Calculated properties

When Y-site Cu in rhombohedral YOF is calculated with HSE06 (remark: this charge state isn't settled), the closest copper–fluorine distance, charge state +2 is 1.92 Å, the off-center displacement of Cu (charge state +2) is 0.72 Å, the closest copper–oxygen distance, charge state +1 is 1.91 Å, the off-center displacement of Cu (charge state +1) is 0.65 Å, the closest copper–oxygen distance, charge state -1 is 1.92 Å and the off-center displacement of Cu (charge state -1) is 0.86 Å.